Calculated properties

| formula | space group | case | theory | remark | defect formation energy [eV] |
|---|---|---|---|---|---|
| Hf3Cu6Ga5 | C2/m | neutral Hf vacancy (17-fold site), 28-atom cell, from the pure elements | DFT-HSE06 | doubtful: it includes the strain energy of another functional's geometry | 3.08 |
| V2Ru | I4/mmm | neutral B interstitial, 27-atom cell, Ru-rich | DFT-PBEsol | - | 1.84 |